Calculated properties

SiF4 adsorbed on a freestanding MoS2 monolayer with one S vacancy per 16 top-layer S sites, molecular adsorption, coverage 0.72 nm⁻² / r2SCAN+rVV10 / surface preparation energy (distortion to the adsorption geometry) 0.00 eV / ΔE_def of the adsorbate 0.00 eV / interaction energy (E_int) of the distorted fragments, adsorbate and surface -0.27 eV / change in nonlocal dispersion energy on adsorption -0.19 eV / change in zero-point energy upon adsorption 0.01 eV / maximum adsorbate vibrational wavenumber (harmonic approximation) 1021 cm⁻¹
second transition state in the aqueous oxidation of the Ge-H bond of Ge(GeH3)2F-H (a cluster model of germanium) by peracetic acid, 3 further explicit waters, etchant at 1 mol/L, multistep oxidation; at this point: Ge-O forms, H-O forms, Ge-H breaks and O-O breaks / B3LYP-D4/C-PCM / Ge-H bond distance (bond to the leaving group) 1.630 angstrom / magnitude of the unstable-mode frequency 781 cm⁻¹ / Ge···O distance for the bond being formed 3.020 angstrom / bond angle between the attacking and departing groups 6 deg
reaction N2* → 2 N* on Al/Co-terminated CoAl(110) precovered with 5.5 Al(CH3) per nm², surface cell area 0.91 nm² / optB88-vdW//rev-vdW-DF2 (remark: not checked against measurements) / energy change of the surface reaction, each species adsorbed on its own 0.04 eV
the gas-phase dissociation NbF4(OtBu)⁺ (in loosely held pieces) → NbF3(OtBu) + F⁺ / ωB97M-V//ωB97X-D3(BJ) (remark: not checked against measurements) / D(0 K) 13.24 eV
N vacancy close to the Si(111)/Si3N4 interface, layer: amorphous Si3N4, distance from interface 1: 5.4 Å, bonded atoms: 3 Si / DFT-HSE06 (remark: one site in one model; one charge is only metastable; this method missed its lab check; includes rebonding) / configuration coordinate displacement ΔQ for the +1/0 transition 11.3 amu^½ Å
near-interface oxygen vacancy in the Al2O3/Ga-terminated GaAs(001) stack, 0.1 Å into the amorphous Al2O3 from interface 2, the lower cation-terminated (001) face of GaAs against Al2O3, at a site bonded to 1 Al + 2 Ga / HISS (remark: one site in one model; a lower structure may be missing; the same calculation in HSE06 missed its lab check) / ε(+2/0) − E_VBM, GaAs 0.29 eV
single nickel atom in place of Si in the top plane of the Mo/Si-terminated tetragonal MoSi2 (110) surface / rev-vdW-DF2 (remark: this method missed its lab check on pure metals) / energy of substituting an atom from ferromagnetic solid nickel for silicon, with the removed atom going to solid silicon 0.18 eV / segregation energy E_seg with respect to the same type of site at a depth of 4.5 Å (negative if this site is favoured) -1.55 eV
the reaction SiF2CH3* → SiFCH3* + F* on Si/Ti-terminated Ti5Si3(0001) / optB88-vdW//rev-vdW-DF2 (remark: not checked against measurements; the program warned about an electronic state) / energy change of the surface reaction, each species adsorbed on its own -0.76 eV
loss of one H atom from adsorbed CH3CNH to the Pt(111) surface, leaving CH2CNH* and H* / harmonic transition-state theory on rev-vdW-DF2 (remark: this method missed its lab check on barriers) / log10 of the forward rate constant in s⁻¹ at 200 °C -0.4 / log10 of the forward rate constant in s⁻¹ at 300 °C 1.8 / log10 of the forward rate constant in s⁻¹ at 400 °C 3.4 / log10 of the reverse rate constant in s⁻¹ at 300 °C, per site at unit coverages 6.0
Si(100)-(2×1), with one H on each dimer atom, surface Si atom (bonded to H and 2 Si, and to O of the adsorbate; 0.1 Å above the adsorbate-free surface's top heavy atom) beside intact adsorbed OH, coverage 0.85 per nm² / HSE06 ΔSCF on r2SCAN+rVV10 geometries (remark: its lab check passed, but had no case like this; a bond of the surface opens) / Si 2p3/2 core ionization energy (relative to the vacuum level of the surface with no adsorbate, calibrated using one experimental peak) 104.98 eV / silicon 2p3/2 core-electron binding energy shift (ΔCEBE) from the same level in the substrate 1.07 eV
F-43m 3C-SiC with S impurities filling 6.25% of the Si sites (N_S = 3.0×10²¹ cm⁻³), ordered neutral dopants, r2SCAN lattice parameters of the pristine host, site symmetry 3m, spin-orbit coupling neglected / LAK on r2SCAN geometries (remark: not checked against measurements; another form is close in energy, and other methods may prefer it) / calculated mean in-gap impurity-band position ⟨E_IB⟩ − E_VBM 1.43 eV / calculated offset from the valence band maximum to the bottom of the in-gap dopant band 1.04 eV / calculated in-gap impurity band maximum above the valence band edge 1.59 eV / occupancy of the in-gap impurity band 100 % / S character of the in-gap impurity band 24 % / proportion of the impurity-induced gap states on the sulfur atom's nearest neighbours 40 %
Ti atom dissolved interstitially in amorphous In2O3, defect charge +4, E_F at mid-gap, mean over cells (lowest-energy site in each) / DFT-r2SCAN (remark: not checked against measurements; a learned potential made the glass) / solution energy relative to bulk Ti -9.56 eV / solution energy referenced to the isolated Ti atom -14.21 eV